Calculated properties

r²SCAN+rVV10 predicts that an N atom (bonded to H, C and Si; one of 2 alike) of intact adsorbed SiH2(NHtBu)2 on F-terminated m-HfO2(-111) (18.3 F nm⁻²) (θ = 0.76 nm⁻²) (remark: the surface is metastable, as it has a lower form; a bond of the surface opens) has a bond length N-H of 1.01 Å, a bond length N-C of 1.49 Å, a bond length N-Si of 1.70 Å and a height above the adsorbate-free surface's top heavy atom of 1.4 Å.